According to DFT-r2SCAN, AcTlRb2F8 (P2/m) has a nearest neighbours (Tl–F) of 2.15 Å, a nearest neighbours (Ac–F) of 2.47 Å and a nearest neighbours (Rb–F) of 2.77 Å.
At the DFT-r2SCAN level, Zn2RuSc8 (C2/m) shows a quadrupole coupling size (Zn) of 11.6 MHz and a highest NQR line (Zn) of 3.38 MHz.
According to DFT-r2SCAN, Sb2OSe2 (Cmc2_1) has an electron mass (along c) of 0.26 m_e, an electron mass (along a) of 0.27 m_e and an electron mass (along b) of 0.33 m_e.
According to DFT-r2SCAN, W2CuSrO8 (P-1) has an electron mass (at 11° from b) of 3.1 m_e and an electron mass (at 11° from a) of 9.1 m_e.
At the r2SCAN+rVV10 level, LuAgRb2Cl6 (Fm-3m) shows an electron density of states mass of 0.36 m_e, an effective density of conduction states at 300 K of 5.5e+18 per cm³, a distance to the next conduction band of 0.66 eV, a hole mass of 1.1 m_e, a hole density of states mass of 8.8 m_e and an effective density of valence states at 300 K of 6.6e+20 per cm³.
According to r2SCAN+rVV10, K3SbS4 (Cmc2_1) has a field gradient Vzz (Sb) of 1.16 ×10²¹ V/m², a field gradient's asymmetry (Sb) of 0.90, a quadrupole coupling size (Sb) of 15.2 MHz and a highest NQR line (Sb) of 4.09 MHz.
At the DFT-r2SCAN level, Ca2PdZn4Ga3 (P-4m2) shows a permittivity at 633 nm (ε1) of -7.4 and a permittivity at 633 nm (ε2) of 15.
At the r2SCAN with spin–orbit coupling level, Pt3Na4O8 (R-3m) shows a valence spin splitting of 0.00 meV, a valence spin splitting coefficient α of 0.00 eV Å, a conduction spin splitting of 0.00 meV and a conduction spin splitting coefficient α of 0.00 eV Å.